Task: estimate the DD-PBE0 on HSE06 geometries result for N on O's site next to S on O's site in monoclinic HfO2 (space group P21/c) (charge 0, spin 1/2, on the O site with 4 Hf at a mean 2.20 Å and the O site with 3 Hf at a mean 2.08 Å, about C1 symmetry, nucleus: Hf with 5 O at 2.06 to 2.25 Å, 1 N at 2.18 Å and 1 S at 2.59 Å, 2.18 Å from the atom with the most spin) (remark: this charge is never the stable one; the isotropic part lacks core polarization).
Answer: ¹⁷⁷Hf Fermi contact hyperfine interaction -18.0 MHz and ¹⁷⁷Hf dipolar HFC A_dip (A∥ = A_iso + 2A_dip) 2.04 MHz

Q: What does PBEsol on HSE06 geometries give for the yttrium–gallium complex (YZr–GaHf) in ordered Hf0.5Zr0.5O2 (space group Pc) (polar orthorhombic phase, Hf and Zr in alternate (001) planes, charge -1, spin 1/2, about C1 symmetry, nucleus: Hf with 7 O at 2.03 to 2.28 Å, 4.58 Å from the atom with the most spin) (remark: this charge is never the stable one; the isotropic part lacks core polarization)?
A: The ¹⁷⁷Hf Fermi contact hyperfine interaction is 3.29 MHz and the ¹⁷⁷Hf dipolar HFC A_dip (A∥ = A_iso + 2A_dip) is 1.40 MHz.

Task: estimate the HSE06 result for the vacancy–fluorine complex (VO–FO) in zircon-type hafnium silicate (charge 0, spin 1/2, about Cs symmetry, nucleus: Hf with 6 O at 2.09 to 2.26 Å and 1 F at 2.27 Å, 3.05 Å from the atom with the most spin) (remark: hardly checked against measurements for such a metal; this charge is never the stable one; the orbital term is left out, and may be large; the isotropic part lacks core polarization).
Answer: ¹⁷⁷Hf Fermi contact hyperfine interaction 129 MHz and ¹⁷⁷Hf dipolar HFC A_dip (A∥ = A_iso + 2A_dip) 8.78 MHz

Q: What does PBEsol on HSE06 geometries give for the niobium–hafnium complex (NbZr–HfZr) in monoclinic zirconium dioxide (charge -1, spin 1, about C1 symmetry, nucleus: Hf with 7 O at 2.06 to 2.25 Å, part of the defect, 4.06 Å from the atom with the most spin) (remark: hardly checked against measurements for such a metal; the isotropic part lacks core polarization)?
A: The ¹⁷⁷Hf Fermi contact hyperfine interaction is 2.90 MHz and the ¹⁷⁷Hf dipolar HFC A_dip (A∥ = A_iso + 2A_dip) is 0.34 MHz.